When monoclinic double perovskite Sr2ScNbO6 is calculated with DFT-r2SCAN, the electron effective mass is 0.95 m_e. When Ba3InBi3 in Cmce is calculated with r2SCAN+rVV10, the electron effective mass is 0.45 m_e. When LuGeTe3 in P-31m is calculated with r2SCAN+rVV10, the electron effective mass is 0.50 m_e. We ran DFT-r2SCAN on ordered Cd0.5Zn0.5S in P3m1 and found that its electron effective mass is 0.19 m_e. When C8H5BrN4 in P21/c is calculated with r2SCAN+rVV10, the electron effective mass is 6.80 m_e. We ran r2SCAN+U+rVV10 on the magnesium vanadium chloride MgVCl4 in P2/m and found that its electron effective mass is 6.80 m_e. We ran r2SCAN+U on CsV(SO4)2 in P-3 and found that its electron effective mass is 6.60 m_e. When La2HfN2Se2 in I4/mmm is calculated with DFT-r2SCAN, the electron effective mass is 0.35 m_e. When the cesium silver yttrium bromide CsAgYBr6 in C2 is calculated with r2SCAN+rVV10, the electron effective mass is 15.00 m_e. We ran DFT-r2SCAN on Er5Ru2O12 in C2/m and found that its electron effective mass is 7.10 m_e. When BiAl(BO3)2 in C2 is calculated with DFT-r2SCAN, the electron effective mass is 0.87 m_e. When Rb2Ag(BF4)F2 in P1 is calculated with DFT-r2SCAN, the electron effective mass is 0.76 m_e. When MgV3O4F4 in Pm is calculated with r2SCAN+U, the electron effective mass is 7.70 m_e. When the silver copper tantalum telluride Ag2CuTaTe4 in P-42m is calculated with r2SCAN+rVV10, the electron effective mass is 1.10 m_e. When Zn2InPN4 in Pmn21 is calculated with DFT-r2SCAN, the electron effective mass is 0.27 m_e. When Ba2SrAs2 in P21/c is calculated with r2SCAN+rVV10, the electron effective mass is 1.10 m_e.